{"formula": "orthorhombic BiNi2V", "sg": "Cmcm", "xc": "r2SCAN meta-GGA", "density [g/cm³]": 9.11, "energy above competing phases [meV/atom]": 118, "cohesive energy [eV/atom]": 4.12, "states at Fermi level [per eV per atom]": 0.64}
{"formula": "triclinic EuO28PSi7Y7", "sg": "P1", "xc": "r2SCAN meta-GGA", "density [g/cm³]": 4.18, "energy above competing phases [meV/atom]": 35, "cohesive energy [eV/atom]": 6.74}